{"compound": "Cs2PdTe2", "space_group": "Pbam, #55", "method": "GGA-PBEsol", "hole mass (harmonic mean over directions) [m_e]": 1.679, "shear modulus (Hill average) [GPa]": 6.44, "Young's modulus (Hill average) [GPa]": 17.66, "Poisson's ratio (Hill average)": 0.372, "longitudinal speed of sound in a polycrystal [km/s]": 2.353, "transverse speed of sound in a polycrystal [km/s]": 1.063}
{"compound": "Rh4P4Se3S", "space_group": "R3", "method": "mBJ", "hole mass (harmonic mean over directions) [m_e]": 0.409, "median energy of the optical transitions [eV]": 3.645}